Calculated properties

PBEsol ΔSCF on r2SCAN+rVV10 geometries predicts that a surface Hf atom (bonded to 6 O, and to F of the adsorbate; 1.9 Å below the adsorbate-free surface's top heavy atom) beside intact adsorbed HF on hydroxylated monoclinic HfO2(-111), with 2.3 terminal OH and 2.3 bridging OH per nm² (coverage 0.76 per nm²) (remark: its lab check passed, but had no case like this; at best metastable, as a reacted form is lower; less sure for a transition metal in a compound) has a core-level Hf 4f7/2 binding-energy shift (relative to the substrate's own line) of 0.29 eV.